* RhRuCr4 in No. 216: DFT-r2SCAN energy difference E_non-AM − E_AM between the most stable non-altermagnetic and altermagnetic orders 0.2 meV per magnetic atom
* MoCr5Si2 in P-4m2: DFT-r2SCAN energy difference E_non-AM − E_AM between the most stable non-altermagnetic and altermagnetic orders 3.8 meV per magnetic atom
* NiFeSi in No. 62: DFT-r2SCAN energy difference E_non-AM − E_AM between the most stable non-altermagnetic and altermagnetic orders -2.6 meV per magnetic atom
* V5Ge3C in No. 193: DFT-r2SCAN energy difference E_non-AM − E_AM between the most stable non-altermagnetic and altermagnetic orders 2.2 meV per magnetic atom
* Pd3ScO6 in Cmmm: DFT-r2SCAN energy difference E_non-AM − E_AM between the most stable non-altermagnetic and altermagnetic orders 1.7 meV per magnetic atom
* V4TiSi3 in No. 140: DFT-r2SCAN energy difference E_non-AM − E_AM between the most stable non-altermagnetic and altermagnetic orders 6.3 meV per magnetic atom